Computed values

* Pt10Cd2AsP (space group I4/mmm, #139): PBE E_f -0.29 eV/atom